Calculated properties

Compound	Symmetry	System	Theory	Remark	Result
α-quartz germanium dioxide	-	defect pair of a missing oxygen atom and a missing oxygen atom, q = 0	r2SCAN meta-GGA	the vacancy's electrons may be shared out unevenly	QTAIM charge of a single O atom 4.4 Å away from the defect centre -1.27 e; QTAIM charge of a single O atom 5.1 Å away from the defect centre -1.27 e
surface-hydroxylated (0001) α-Al2O3 (areal density of bridging OH = 15.3 nm⁻²)	-	surface O atom (bonded to H and 2 Al, and to Al of the adsorbate; 0.1 Å above the adsorbate-free surface's top heavy atom; one of 2 alike) beside the adsorbed product of the step O-H* + AlBr3 → O-AlBr2* + HBr, at a coverage of 0.73/nm²	r2SCAN on r2SCAN+rVV10 geometries	the product may have lower forms	ground-state partial charge on O from Bader analysis -1.54 e; Bader charge on core-ionised O, counting the hole's positive charge -0.95 e
bixbyite In2O3	Ia-3	Mg on In's site next to Mg on In's site, charge 0, on the In site with 6 O at 2.13 to 2.23 Å, atom: O with 1 O at 1.52 Å, 1 Mg at 2.06 Å and 2 In at 2.38 to 2.39 Å, 2.1 Å from the defect	r2SCAN meta-GGA	-	ground-state q_Bader(O) -0.76 e; O Bader charge variation ΔQ with respect to the perfect lattice 0.53 e
A-type lanthanum oxide	-	defect pair of substitutional hafnium on the lanthanum site and substitutional hafnium on the lanthanum site, charge state +2, at the O site coordinated by 4 La at 2.37–2.45 Å	r2SCAN meta-GGA	-	q_Bader(O) averaged over 2 atoms 1.4 Å from the defect center -1.41 e; q_Bader(O) averaged over 2 atoms 2.5 Å from the defect center -1.36 e; q_Bader(O) averaged over 2 atoms 2.8 Å from the defect center -1.41 e; q_Bader(O) averaged over 4 atoms 3.4 Å from the defect center -1.38 e; q_Bader(O) averaged over 2 atoms 5.2 Å from the defect center -1.35 e; q_Bader(La) averaged over 2 atoms 5.6 Å from the defect center 2.10 e
cubic Y2O3	Ia-3	Al on Y's site next to F on O's site, charge -1, on the Y site with 6 O at 2.25 to 2.33 Å	r2SCAN meta-GGA	-	QTAIM charge of a single O atom 2.0 Å away from the defect centre -1.58 e; QTAIM charge of a single O atom 2.2 Å away from the defect centre -1.58 e; QTAIM charge of a single O atom 2.5 Å away from the defect centre -1.59 e; QTAIM charge of a single O atom 2.6 Å away from the defect centre -1.43 e; QTAIM charge of a single O atom 2.7 Å away from the defect centre -1.44 e; q_Bader(Y) averaged over 2 atoms 3.3 Å from the defect center 2.21 e
(101) surface of α-cristobalite SiO2 with a single-silanol density of 4.9 nm⁻²	-	O atom (in C3H9O4Si; bonded to O and C; accepting an H bond from O) of the adsorbed product of the step O-SiMe2(OMe)* + O3 → O-SiMe(OMe)(OOOMe)* (earlier: SiMe2(OMe)2 binds at O-H and loses OMe as MeOH), at a coverage of 0.61/nm²	r2SCAN on r2SCAN+rVV10 geometries	the product may have lower forms	ground-state partial charge on O from Bader analysis -0.57 e; Bader charge on core-ionised O, counting the hole's positive charge -0.32 e; adsorbate's uptake of Bader electrons in response to core ionisation (overstates the charge transfer) 0.08
monoclinic hafnium oxide	-	defect pair of an interstitial lithium atom and substitutional aluminum on the hafnium site, q = 0	r2SCAN meta-GGA	-	QTAIM charge of a single O atom 3.0 Å away from the defect centre -1.34 e; QTAIM charge of a single Hf atom 3.1 Å away from the defect centre 2.63 e; QTAIM charge of a single Hf atom 3.3 Å away from the defect centre 2.65 e; QTAIM charge of a single Hf atom 3.4 Å away from the defect centre 2.64 e; q_Bader(Hf) averaged over 2 atoms 3.5 Å from the defect center 2.64 e; QTAIM charge of a single Hf atom 3.8 Å away from the defect centre 2.63 e
monoclinic ZrO2	P21/c	Si on Zr's site next to Ta on Zr's site, charge +1	r2SCAN meta-GGA	-	q_Bader(O) averaged over 2 atoms 1.6 Å from the defect center -1.26 e; QTAIM charge of a single O atom 2.0 Å away from the defect centre -1.50 e; q_Bader(O) averaged over 2 atoms 2.4 Å from the defect center -1.50 e; QTAIM charge of a single O atom 2.7 Å away from the defect centre -1.33 e; QTAIM charge of a single O atom 2.8 Å away from the defect centre -1.33 e; QTAIM charge of a single Zr atom 2.9 Å away from the defect centre 2.68 e
bare NiSi(010), in the setting Pnma, whose b is the shortest axis	-	O atom (bonded to C, and to Si of the surface) of intact adsorbed dicobalt hexacarbonyl tert-butylacetylene, coverage 0.44 per nm²	r2SCAN on r2SCAN+rVV10 geometries	the thin slab distorts; the surface is metastable, as it has a lower form; partly dissociated, with a bond stretched by over 18%; a bond of the surface opens	ground-state partial charge on O from Bader analysis -1.39 e; Bader charge on core-ionised O, counting the hole's positive charge -0.87 e; adsorbate's uptake of Bader electrons in response to core ionisation (overstates the charge transfer) 0.70
HZO	Pc	defect pair of substitutional gallium on the hafnium site and substitutional aluminum on the zirconium site, polar orthorhombic phase, Hf and Zr in alternate (001) planes, charge -2, atom: O with 1 Al at 1.87 Å, 1 Ga at 1.91 Å and 1 Zr at 2.20 Å, 1.9 Å from the defect	r2SCAN meta-GGA	-	ground-state q_Bader(O) -1.43 e; O Bader charge variation ΔQ with respect to the perfect lattice -0.11 e
hydroxylated wurtzite ZnO(0001) (5.6 bridging OH/nm²)	-	surface O atom (bonded to 2 H and Zn; donating an H bond to O; 0.6 Å above the adsorbate-free surface's top heavy atom) beside reacted TaCl5 (split into Cl4Ta (on O and Zn) and Cl (on Zn)), at a coverage of 0.92/nm²	r2SCAN on r2SCAN+rVV10 geometries	the slab has an unscreened polarization field; other products may be lower	ground-state partial charge on O from Bader analysis -1.28 e; Bader charge on core-ionised O, counting the hole's positive charge -0.87 e
hydroxylated (001) face of anatase-phase TiO2 bearing 4.7 terminal OH groups per square nanometer	-	surface O atom (bonded to 2 Ti, and to Mo of the adsorbate; 0.9 Å below the adsorbate-free surface's top heavy atom) beside intact adsorbed MoF6, at a coverage of 0.78/nm²	r2SCAN on r2SCAN+rVV10 geometries	the real surface's full reconstruction is left out; at best metastable, as a reacted form is lower	ground-state partial charge on O from Bader analysis -1.05 e; Bader charge on core-ionised O, counting the hole's positive charge -0.71 e
rhombohedral lanthanum aluminate	-	defect pair of a missing oxygen atom and substitutional strontium on the lanthanum site, charge +1, atom: O with 2 Al at 1.86 to 1.95 Å, 3 La at 2.65 to 2.70 Å and 1 Sr at 2.78 Å, 2.6 Å from the defect	r2SCAN meta-GGA	-	ground-state q_Bader(O) -1.58 e; O Bader charge variation ΔQ with respect to the perfect lattice -0.03 e
cubic scandium oxide	-	defect pair of a missing scandium atom and substitutional zirconium on the scandium site, defect charge -2, sites: Sc (6 × O at 2.12 Å) and Sc (6 × O at 2.08–2.16 Å)	r2SCAN meta-GGA	-	QTAIM charge of a single O atom 1.5 Å away from the defect centre -1.31 e; QTAIM charge of a single O atom 1.6 Å away from the defect centre -1.31 e; QTAIM charge of a single O atom 2.7 Å away from the defect centre -1.31 e; q_Bader(O) averaged over 2 atoms 2.8 Å from the defect center -1.38 e; q_Bader(Sc) averaged over 2 atoms 2.8 Å from the defect center 2.06 e; QTAIM charge of a single O atom 3.0 Å away from the defect centre -1.31 e
Si0.5Ge0.5(100)-(2×1):Cl with one Cl per dimer atom	-	O atom (in Cl2MoO2; bonded to Mo, and to Si of the surface) of reacted MoO2Cl2 (turned into Cl3MoO2 (with Cl from the slab, on Si)), at a coverage of 0.82/nm²	r2SCAN on r2SCAN+rVV10 geometries	one random arrangement of the alloy; other products may be lower; less sure, as electrons probably drifted into a level that the hole pulls down	Bader charge on core-ionised O, counting the hole's positive charge -0.84 e; adsorbate's uptake of Bader electrons in response to core ionisation (overstates the charge transfer) 0.34